Compound	Space group	Theory	Computed band gap [eV]
Zn2Ga2O5	Cmcm	HSE06	2.8
CaCu2TiO4	P2/c	HSE06	2.8